Simulation summary

copper(II) gallate (CuGa2O4) [I41/amd]
functional: r²SCAN shifted to the HSE06 gap
refractive index extrapolated to infinite wavelength: 2.00
ion-clamped dielectric constant: 4.01
refractive index n (λ = 589 nm): 2.09
birefringence in the long-wavelength limit: 0.028
Δn(589 nm): 0.054
Abbe number Vd: 12

TiSc2MnO6 [R3]
functional: r²SCAN+U shifted to the HSE06 gap
refractive index extrapolated to infinite wavelength: 2.13
ion-clamped dielectric constant: 4.54
refractive index n (λ = 589 nm): 2.20
birefringence in the long-wavelength limit: 0.060
Δn(589 nm): 0.064
Abbe number Vd: 21

ZnHgBaF6 [P312]
functional: r²SCAN shifted to the HSE06 gap
refractive index extrapolated to infinite wavelength: 1.52
ion-clamped dielectric constant: 2.32
refractive index n (λ = 589 nm): 1.54
birefringence in the long-wavelength limit: 0.022
Δn(589 nm): 0.024
Abbe number Vd: 58

C14H17BF2N4 [P-1]
functional: r²SCAN+rVV10 shifted to the HSE06 gap
refractive index extrapolated to infinite wavelength: 2.27
ion-clamped dielectric constant: 5.13
birefringence in the long-wavelength limit: 1.592
Δn(589 nm): 1.825
absorption threshold for vertical transitions at α = 1 μm⁻¹: 1.44 eV
computed excess of the optical onset over the energy gap: 0.02 eV

UInMgCl6 [P-31c]
functional: r²SCAN+U shifted to the HSE06 gap
refractive index extrapolated to infinite wavelength: 1.80
ion-clamped dielectric constant: 3.25
refractive index n (λ = 589 nm): 1.86
birefringence in the long-wavelength limit: 0.018
Δn(589 nm): 0.022
Abbe number Vd: 16

In2SnGeBr6 [P4mm]
functional: r²SCAN+rVV10 shifted to the HSE06 gap
refractive index extrapolated to infinite wavelength: 2.58
ion-clamped dielectric constant: 6.67
refractive index n (λ = 589 nm): 2.91
birefringence in the long-wavelength limit: 0.196
Δn(589 nm): 0.137
absorption threshold for vertical transitions at α = 1 μm⁻¹: 1.04 eV

BaAsO3 [P1]
functional: r²SCAN shifted to the HSE06 gap
refractive index extrapolated to infinite wavelength: 1.77
ion-clamped dielectric constant: 3.12
refractive index n (λ = 589 nm): 1.79
birefringence in the long-wavelength limit: 0.065
Δn(589 nm): 0.070
Abbe number Vd: 39

MgCuKSe2 [P2/c]
functional: r²SCAN+rVV10 shifted to the HSE06 gap
refractive index extrapolated to infinite wavelength: 2.15
ion-clamped dielectric constant: 4.63
refractive index n (λ = 589 nm): 2.25
birefringence in the long-wavelength limit: 0.023
Δn(589 nm): 0.019
Abbe number Vd: 15

CrInBr3 [P21/c]
functional: r²SCAN+U+rVV10 shifted to the HSE06 gap
refractive index extrapolated to infinite wavelength: 2.18
ion-clamped dielectric constant: 4.74
refractive index n (λ = 589 nm): 2.31
birefringence in the long-wavelength limit: 0.106
Δn(589 nm): 0.120
absorption threshold for vertical transitions at α = 1 μm⁻¹: 2.47 eV

TaTiCrO6 [P-31c]
functional: r²SCAN+U shifted to the HSE06 gap
refractive index extrapolated to infinite wavelength: 2.31
ion-clamped dielectric constant: 5.35
refractive index n (λ = 589 nm): 2.40
birefringence in the long-wavelength limit: 0.159
Δn(589 nm): 0.174
Abbe number Vd: 19

PrAsO4 [I41/a]
functional: r²SCAN shifted to the HSE06 gap
refractive index extrapolated to infinite wavelength: 1.87
ion-clamped dielectric constant: 3.50
refractive index n (λ = 589 nm): 1.89
birefringence in the long-wavelength limit: 0.017
Δn(589 nm): 0.018
Abbe number Vd: 53

CeNF [P4/nmm]
functional: r²SCAN shifted to the HSE06 gap
refractive index extrapolated to infinite wavelength: 2.59
ion-clamped dielectric constant: 6.70
refractive index n (λ = 589 nm): 3.00
birefringence in the long-wavelength limit: 0.289
Δn(589 nm): 0.447
absorption threshold for vertical transitions at α = 1 μm⁻¹: 2.56 eV

Au2Rb4SbP [Amm2]
functional: r²SCAN+rVV10 shifted to the HSE06 gap
refractive index extrapolated to infinite wavelength: 2.58
ion-clamped dielectric constant: 6.67
refractive index n (λ = 589 nm): 3.25
birefringence in the long-wavelength limit: 0.495
Δn(589 nm): 0.665
absorption threshold for vertical transitions at α = 1 μm⁻¹: 2.11 eV

DyPrRb2Te4 [P2/m]
functional: r²SCAN+rVV10 shifted to the HSE06 gap
refractive index extrapolated to infinite wavelength: 2.49
ion-clamped dielectric constant: 6.18
refractive index n (λ = 589 nm): 2.82
birefringence in the long-wavelength limit: 0.169
Δn(589 nm): 0.322
absorption threshold for vertical transitions at α = 1 μm⁻¹: 2.61 eV

tetragonal rubidium hexaiodotellurate(IV) [P4/mnc]
functional: r²SCAN+rVV10 shifted to the HSE06 gap
refractive index extrapolated to infinite wavelength: 2.53
ion-clamped dielectric constant: 6.38
refractive index n (λ = 589 nm): 3.13
birefringence in the long-wavelength limit: 0.069
Δn(589 nm): 0.180
absorption threshold for vertical transitions at α = 1 μm⁻¹: 2.32 eV

C8H14N2O9Sr [C2/c]
functional: r²SCAN+rVV10 shifted to the HSE06 gap
refractive index extrapolated to infinite wavelength: 1.61
ion-clamped dielectric constant: 2.60
refractive index n (λ = 589 nm): 1.63
birefringence in the long-wavelength limit: 0.097
Δn(589 nm): 0.103
Abbe number Vd: 52

C4H6N3NaO6 [P21/c]
functional: r²SCAN+rVV10 shifted to the HSE06 gap
refractive index extrapolated to infinite wavelength: 1.62
ion-clamped dielectric constant: 2.64
refractive index n (λ = 589 nm): 1.65
birefringence in the long-wavelength limit: 0.310
Δn(589 nm): 0.334
Abbe number Vd: 34

HfOsBe4 [F-43m]
functional: r²SCAN shifted to the HSE06 gap
refractive index extrapolated to infinite wavelength: 5.10
ion-clamped dielectric constant: 26.0
refractive index n (λ = 589 nm): 4.60
absorption threshold for vertical transitions at α = 1 μm⁻¹: 0.51 eV
computed excess of the optical onset over the energy gap: 0.02 eV
absorption threshold for vertical transitions at α = 10 μm⁻¹: 0.69 eV

InBi2Na3S6 [C2/m]
functional: r²SCAN shifted to the HSE06 gap
refractive index extrapolated to infinite wavelength: 2.71
ion-clamped dielectric constant: 7.35
refractive index n (λ = 589 nm): 2.98
birefringence in the long-wavelength limit: 0.215
Δn(589 nm): 0.303
absorption threshold for vertical transitions at α = 1 μm⁻¹: 2.92 eV

Sn2BaS3 [P21/m]
functional: r²SCAN+rVV10 shifted to the HSE06 gap
refractive index extrapolated to infinite wavelength: 2.85
ion-clamped dielectric constant: 8.13
refractive index n (λ = 589 nm): 3.32
birefringence in the long-wavelength limit: 0.106
Δn(589 nm): 0.176
absorption threshold for vertical transitions at α = 1 μm⁻¹: 2.19 eV

Mg2CuLaSe4 [Cmcm]
functional: r²SCAN shifted to the HSE06 gap
refractive index extrapolated to infinite wavelength: 2.67
ion-clamped dielectric constant: 7.13
refractive index n (λ = 589 nm): 2.93
birefringence in the long-wavelength limit: 0.099
Δn(589 nm): 0.144
absorption threshold for vertical transitions at α = 1 μm⁻¹: 2.37 eV

Y2NaRbF8 [Pmmm]
functional: r²SCAN shifted to the HSE06 gap
refractive index extrapolated to infinite wavelength: 1.47
ion-clamped dielectric constant: 2.16
refractive index n (λ = 589 nm): 1.48
birefringence in the long-wavelength limit: 0.007
Δn(589 nm): 0.007
Abbe number Vd: 96

Ra2AcNbO6 [C2/m]
functional: r²SCAN shifted to the HSE06 gap
refractive index extrapolated to infinite wavelength: 2.05
ion-clamped dielectric constant: 4.20
refractive index n (λ = 589 nm): 2.10
birefringence in the long-wavelength limit: 0.012
Δn(589 nm): 0.013
Abbe number Vd: 33

C4H4CuO6 [P21212]
functional: r²SCAN+rVV10 shifted to the HSE06 gap
refractive index extrapolated to infinite wavelength: 1.68
ion-clamped dielectric constant: 2.82
refractive index n (λ = 589 nm): 1.70
birefringence in the long-wavelength limit: 0.166
Δn(589 nm): 0.179
Abbe number Vd: 46